DFT results

compound; symmetry; case; functional; remark; result
orthorhombic ZrGe3O8; C222; -; MACE-MPA-0 (machine-learned potential); -; atomic volume 12 A^3/atom
monoclinic Sn5S3Se7; Cm; +2.4% biaxial strain in the (010) plane, other dimensions held; PET-OMat-S+D3(BJ) (machine-learned potential); -; "ΔE vs. the undeformed cell 7.116 meV/atom; avg. in-plane stress (+ = tension) 1.793 GPa"
tetragonal TiVFe2; P4/mmm; -; rSCAN; doubtful; magnetic moment per atom 0.2 μB per atom
trigonal CdCuO2; P3m1; +0.8% uniaxial strain along [0001]; PBEsol; doubtful; "average DOS within approximately ±0.2 eV of the Fermi level 0.633 states/eV per atom; max. atomic spin moment m_s 0.461 μ_B"